First-principles data

Calculations on KPuVO5 [C2/c] with DFT-r2SCAN yield an electron density-of-states effective mass of 3.4 m_e, an effective density of states for electrons at T = 300 K of 1.6e+20 cm^-3, a splitting between the lowest CB and the next like-spin CB of 0.16 eV, an energy separation to the opposite-spin conduction band minimum of 0.87 eV, a hole effective mass mh* of 6.7 m_e and a hole density-of-states effective mass of 11 m_e.